DFT results

r2SCAN gives Mn2Rh2H (Cmce) an atomic volume of 12.0 Å³ per atom.
r2SCAN+rVV10 predicts that FePdSb4 (P21/c) has an atomic volume of 22.4 Å³ per atom.
r2SCAN gives HfInGa2 (P4/mmm) an atomic volume of 18.7 Å³ per atom.
r2SCAN+rVV10 predicts that Li2BaTe2 (P-3m1) has an atomic volume of 31.2 Å³ per atom.
r2SCAN+rVV10 predicts that Ga3S7 (Cc) has an atomic volume of 23.4 Å³ per atom.
HSE06 predicts that Fe4Al2O9 (P-3c1) has an atomic volume of 9.5 Å³ per atom.
r2SCAN+rVV10 gives MgMn2Rh2P4 (P21/m) an atomic volume of 14.6 Å³ per atom.
r2SCAN+rVV10 gives GeC (P21/m) an atomic volume of 16.2 Å³ per atom.
r2SCAN+rVV10 gives SnRu2Se4 (P1) an atomic volume of 19.6 Å³ per atom.
r2SCAN+U predicts that LaCu2O4 (C2/c) has an atomic volume of 12.1 Å³ per atom.
r2SCAN gives In3O4 (P21/c) an atomic volume of 14.5 Å³ per atom.
r2SCAN predicts that Zr3PtB3 (C2/c) (spin-paired calculation) has an atomic volume of 13.8 Å³ per atom.
r2SCAN gives GeMo2N4 (Pmn21) an atomic volume of 10.8 Å³ per atom.
r2SCAN+rVV10 gives SiB2O5 (P21) an atomic volume of 11.4 Å³ per atom.
HSE06 predicts that GaRuO4 (P21212) has an atomic volume of 10.1 Å³ per atom.
r2SCAN+rVV10 predicts that La2ZnNiS6 (P1) has an atomic volume of 20.5 Å³ per atom.
r2SCAN+rVV10 gives WOI2 (Pmmn) an atomic volume of 28.4 Å³ per atom.
r2SCAN gives KTi2F7 (I4/mmm) an atomic volume of 12.7 Å³ per atom.
r2SCAN predicts that Cu2Ga2O5 (P-1) has an atomic volume of 10.7 Å³ per atom.
r2SCAN predicts that Rb2K2ZrPo4 (P-42c) has an atomic volume of 47.5 Å³ per atom.
r2SCAN gives Al2Hf3N5 (P3m1) an atomic volume of 11.2 Å³ per atom.
r2SCAN predicts that Sc5Co2Pd4Sn2Sb3 (I-4m2) has an atomic volume of 19.8 Å³ per atom.
r2SCAN gives Co2Hf2NbN5 (Cmc21) an atomic volume of 11.2 Å³ per atom.
r2SCAN+rVV10 predicts that InGaSe (P-3m1) has an atomic volume of 25.9 Å³ per atom.